First-principles data

Crystal, Space group, Case, Functional, Result
Cl10 H30 N10 Re1 Ru2, C2/m, Ru-99 Moessbauer spectrometry, r²SCAN+rVV10, Ru IS vs. Ru metal -0.45 mm/s; quadrupole coupling eQV_zz at the Ru site -1.75 mm/s; EFG Vzz (Ru) -22.6 ×10²¹ V/m²; asymmetry parameter of the electric field gradient at Ru 0.34
Ge1 Hf3 Ru3 Si2, P-62m, Ru-99 Moessbauer spectrometry, r2SCAN meta-GGA, Ru IS vs. Ru metal -0.27 mm/s; quadrupole coupling eQV_zz at the Ru site 0.30 mm/s; EFG Vzz (Ru) 3.82 ×10²¹ V/m²; asymmetry parameter of the electric field gradient at Ru 0.16
F12 Ru1 Tl2 Zn3, R-3m, Ru-99 Moessbauer spectrometry, r2SCAN meta-GGA, Ru IS vs. Ru metal -0.34 mm/s; quadrupole coupling eQV_zz at the Ru site -1.90 mm/s; EFG Vzz (Ru) -24.5 ×10²¹ V/m²; asymmetry parameter of the electric field gradient at Ru 0.00
La3Ru2Pd2Ge4, Immm, 99Ru Mössbauer spectrum, r2SCAN meta-GGA, Ru IS vs. Ru metal -0.40 mm/s; quadrupole coupling eQV_zz at the Ru site 0.67 mm/s; EFG Vzz (Ru) 8.66 ×10²¹ V/m²; asymmetry parameter of the electric field gradient at Ru 0.11
Ru1 Te2 Y6, P-62m, Ru-99 Moessbauer spectrometry, r²SCAN+rVV10, Ru IS vs. Ru metal 0.19 mm/s; quadrupole coupling eQV_zz at the Ru site 0.71 mm/s; EFG Vzz (Ru) 9.21 ×10²¹ V/m²; asymmetry parameter of the electric field gradient at Ru 0.00
Ag1 F5 Ru1, C2/c, Ru-99 Moessbauer spectrometry, r2SCAN meta-GGA, Ru IS vs. Ru metal -0.40 mm/s; quadrupole coupling eQV_zz at the Ru site 1.14 mm/s; EFG Vzz (Ru) 14.7 ×10²¹ V/m²; asymmetry parameter of the electric field gradient at Ru 0.99
YbRu2Si2, I4/mmm, 99Ru Mössbauer spectrum, r2SCAN meta-GGA, Ru IS vs. Ru metal -0.29 mm/s; quadrupole coupling eQV_zz at the Ru site 0.62 mm/s; EFG Vzz (Ru) 8.05 ×10²¹ V/m²; asymmetry parameter of the electric field gradient at Ru 0.02
Sr2InRuO6, P21/c, 99Ru Mössbauer spectrum, r2SCAN meta-GGA, Ru IS vs. Ru metal 0.04 mm/s; quadrupole coupling eQV_zz at the Ru site 0.03 mm/s
Cr1 Ru3, P63/mmc, Ru-99 Moessbauer spectrometry, r2SCAN meta-GGA, Ru IS vs. Ru metal 0.05 mm/s; quadrupole coupling eQV_zz at the Ru site 0.03 mm/s; EFG Vzz (Ru) 0.41 ×10²¹ V/m²; asymmetry parameter of the electric field gradient at Ru 0.49
Au1 Ba1 P1 Ru1, P4/nmm, Ru-99 Moessbauer spectrometry, r2SCAN meta-GGA, Ru IS vs. Ru metal -0.38 mm/s; quadrupole coupling eQV_zz at the Ru site 0.48 mm/s; EFG Vzz (Ru) 6.22 ×10²¹ V/m²; asymmetry parameter of the electric field gradient at Ru 0.00
Ru1 Zn2 Zr1, Pmmn, Ru-99 Moessbauer spectrometry, r2SCAN meta-GGA, Ru IS vs. Ru metal -0.21 mm/s; quadrupole coupling eQV_zz at the Ru site 0.45 mm/s; EFG Vzz (Ru) 5.83 ×10²¹ V/m²; asymmetry parameter of the electric field gradient at Ru 0.03
Cu1 Hf1 Pt1 Ru1, Pmmm, Ru-99 Moessbauer spectrometry, r2SCAN meta-GGA, Ru IS vs. Ru metal -0.29 mm/s; quadrupole coupling eQV_zz at the Ru site -0.49 mm/s; EFG Vzz (Ru) -6.29 ×10²¹ V/m²; asymmetry parameter of the electric field gradient at Ru 0.62
CeY3Ru3, R3m, 99Ru Mössbauer spectrum, r2SCAN meta-GGA, Ru IS vs. Ru metal -0.09 mm/s; quadrupole coupling eQV_zz at the Ru site 0.90 mm/s; EFG Vzz (Ru) 11.6 ×10²¹ V/m²; asymmetry parameter of the electric field gradient at Ru 0.29
Hf3 P2 Ru3 Si1, P-62m, Ru-99 Moessbauer spectrometry, r2SCAN meta-GGA, Ru IS vs. Ru metal -0.31 mm/s; quadrupole coupling eQV_zz at the Ru site -0.35 mm/s; EFG Vzz (Ru) -4.47 ×10²¹ V/m²; asymmetry parameter of the electric field gradient at Ru 0.39
In1 O6 Ra2 Ru1, Fm-3m, Ru-99 Moessbauer spectrometry, r2SCAN meta-GGA, Ru IS vs. Ru metal -0.04 mm/s; quadrupole coupling eQV_zz at the Ru site 0.00 mm/s; EFG Vzz (Ru) 0.028 ×10²¹ V/m²; asymmetry parameter of the electric field gradient at Ru 0.00
TaVRu, I4mm, 99Ru Mössbauer spectrum, r2SCAN meta-GGA, Ru IS vs. Ru metal 0.03 mm/s; quadrupole coupling eQV_zz at the Ru site -0.22 mm/s; EFG Vzz (Ru) -2.87 ×10²¹ V/m²; asymmetry parameter of the electric field gradient at Ru 0.00